Calculated properties

crystal; symmetry; method; result
Cr2YNaO8; #119; DFT-r2SCAN; "average volume of sodium atoms by Bader partitioning 7.7 Å³; average volume of yttrium atoms by Bader partitioning 12.2 Å³; average volume of chromium atoms by Bader partitioning 7.0 Å³; average volume of oxygen atoms by Bader partitioning 15.5 Å³"
GaBa2Se4; #14; r2SCAN+rVV10; "average volume of barium atoms by Bader partitioning 27.4 Å³; average volume of gallium atoms by Bader partitioning 14.3 Å³; average volume of selenium atoms by Bader partitioning 35.9 Å³"
Mg2Rh2Al; P4/mbm; DFT-r2SCAN; "average volume of magnesium atoms by Bader partitioning 6.1 Å³; average volume of rhodium atoms by Bader partitioning 30.4 Å³; average volume of aluminum atoms by Bader partitioning 9.0 Å³"
NbOI3; #5; r2SCAN+rVV10; "average volume of niobium atoms by Bader partitioning 12.5 Å³; average volume of oxygen atoms by Bader partitioning 14.9 Å³; average volume of iodine atoms by Bader partitioning 43.0 Å³"
AlAgK2As2; #72; r2SCAN+rVV10; "average volume of potassium atoms by Bader partitioning 22.1 Å³; average volume of silver atoms by Bader partitioning 21.1 Å³; average volume of aluminum atoms by Bader partitioning 7.4 Å³; average volume of arsenic atoms by Bader partitioning 37.7 Å³"
AgBi2O4; P4/ncc; DFT-r2SCAN; "average volume of silver atoms by Bader partitioning 15.4 Å³; average volume of bismuth atoms by Bader partitioning 23.1 Å³; average volume of oxygen atoms by Bader partitioning 14.1 Å³"
SnAl2Ga2; #139; DFT-r2SCAN; "average volume of gallium atoms by Bader partitioning 24.3 Å³; average volume of aluminum atoms by Bader partitioning 12.3 Å³; average volume of tin atoms by Bader partitioning 26.1 Å³"
Al3Ni4Zr2; #64; DFT-r2SCAN; "average volume of zirconium atoms by Bader partitioning 14.2 Å³; average volume of nickel atoms by Bader partitioning 19.4 Å³; average volume of aluminum atoms by Bader partitioning 7.7 Å³"
CrLaSi2; #63; DFT-r2SCAN; "average volume of lanthanum atoms by Bader partitioning 21.7 Å³; average volume of chromium atoms by Bader partitioning 14.3 Å³; average volume of silicon atoms by Bader partitioning 21.5 Å³"
In6Li2Na; #71; DFT-r2SCAN; "average volume of sodium atoms by Bader partitioning 9.9 Å³; average volume of lithium atoms by Bader partitioning 4.2 Å³; average volume of indium atoms by Bader partitioning 33.0 Å³"
Sn2CaBa3O9; #164; DFT-r2SCAN; "average volume of barium atoms by Bader partitioning 23.3 Å³; average volume of calcium atoms by Bader partitioning 10.6 Å³; average volume of tin atoms by Bader partitioning 9.5 Å³; average volume of oxygen atoms by Bader partitioning 14.3 Å³"
C9H12BNO4; #4; r2SCAN+rVV10; "average volume of carbon atoms by Bader partitioning 9.2 Å³; average volume of hydrogen atoms by Bader partitioning 4.2 Å³; average volume of boron atoms by Bader partitioning 1.9 Å³; average volume of oxygen atoms by Bader partitioning 17.4 Å³; average volume of nitrogen atoms by Bader partitioning 12.7 Å³"
NaCd(BF4)F2; C2; DFT-r2SCAN; "average volume of sodium atoms by Bader partitioning 8.7 Å³; average volume of cadmium atoms by Bader partitioning 15.3 Å³; average volume of boron atoms by Bader partitioning 1.0 Å³; average volume of fluorine atoms by Bader partitioning 15.2 Å³"
Rb3AcPu2S6; C2/m; r2SCAN+rVV10; "average volume of rubidium atoms by Bader partitioning 28.3 Å³; average volume of actinium atoms by Bader partitioning 24.9 Å³; average volume of plutonium atoms by Bader partitioning 21.2 Å³; average volume of sulfur atoms by Bader partitioning 34.2 Å³"
Ni2CaSb2; #139; DFT-r2SCAN; "average volume of calcium atoms by Bader partitioning 14.7 Å³; average volume of nickel atoms by Bader partitioning 15.7 Å³; average volume of antimony atoms by Bader partitioning 27.4 Å³"
SrBF4Br; #31; DFT-r2SCAN; "average volume of strontium atoms by Bader partitioning 17.8 Å³; average volume of boron atoms by Bader partitioning 1.0 Å³; average volume of bromine atoms by Bader partitioning 32.7 Å³; average volume of fluorine atoms by Bader partitioning 14.2 Å³"
Zn8Mg3Y; #156; DFT-r2SCAN; "average volume of yttrium atoms by Bader partitioning 16.3 Å³; average volume of magnesium atoms by Bader partitioning 6.9 Å³; average volume of zinc atoms by Bader partitioning 20.6 Å³"
NaLi2YBi2; P-3m1; DFT-r2SCAN; "average volume of sodium atoms by Bader partitioning 9.7 Å³; average volume of lithium atoms by Bader partitioning 4.0 Å³; average volume of yttrium atoms by Bader partitioning 18.6 Å³; average volume of bismuth atoms by Bader partitioning 54.5 Å³"
Sn2ULi3Te6; #12; r2SCAN+rVV10; "average volume of lithium atoms by Bader partitioning 4.3 Å³; average volume of uranium atoms by Bader partitioning 22.3 Å³; average volume of tin atoms by Bader partitioning 24.4 Å³; average volume of tellurium atoms by Bader partitioning 43.7 Å³"
RbB3O5; #19; DFT-r2SCAN; "average volume of rubidium atoms by Bader partitioning 26.8 Å³; average volume of boron atoms by Bader partitioning 1.4 Å³; average volume of oxygen atoms by Bader partitioning 16.2 Å³"
TiFeCoGe; F-43m; DFT-r2SCAN; "average volume of titanium atoms by Bader partitioning 9.1 Å³; average volume of iron atoms by Bader partitioning 12.4 Å³; average volume of cobalt atoms by Bader partitioning 12.6 Å³; average volume of germanium atoms by Bader partitioning 14.7 Å³"
SnPd9Ta2; #123; DFT-r2SCAN; "average volume of tantalum atoms by Bader partitioning 13.0 Å³; average volume of palladium atoms by Bader partitioning 16.0 Å³; average volume of tin atoms by Bader partitioning 16.8 Å³"
Ga2AgZr2; #12; DFT-r2SCAN; "average volume of zirconium atoms by Bader partitioning 16.7 Å³; average volume of silver atoms by Bader partitioning 20.7 Å³; average volume of gallium atoms by Bader partitioning 19.9 Å³"
K2Np2O7; Imma; r2SCAN+U; "average volume of potassium atoms by Bader partitioning 19.9 Å³; average volume of neptunium atoms by Bader partitioning 14.3 Å³; average volume of oxygen atoms by Bader partitioning 16.2 Å³"